First-principles data

With r2SCAN, we obtain for InSiO3 (space group P-31m) a mass per unit volume of 4.681 g/cm³, an average distance from each atom to its closest neighbor of 1.765 Å, an a of 5.207 Å, a length of lattice vector c of 5.769 Å and a ⟨dNN⟩ (Si site, 3-fold coordination) of 1.663 Å.
With r2SCAN, we obtain for LuPt2Ni (space group P4/mmm) a mass per unit volume of 16.42 g/cm³, an average distance from each atom to its closest neighbor of 2.808 Å, an a of 4.001 Å, a length of lattice vector c of 3.940 Å and a ⟨dNN⟩ (Lu site, 12-fold coordination) of 2.815 Å.
Calculations on Hf5Ti3W6 (space group Pm) with r2SCAN yield a mass per unit volume of 14.26 g/cm³, an average distance from each atom to its closest neighbor of 2.789 Å, an a of 7.287 Å, a unit-cell edge length b of 4.598 Å, a length of lattice vector c of 7.982 Å and a conventional unit cell angle β of 111.3 deg.
Calculations on CsAgAu2Se2 (space group P-1) with r2SCAN yield a mass per unit volume of 6.808 g/cm³ and an average distance from each atom to its closest neighbor of 2.668 Å.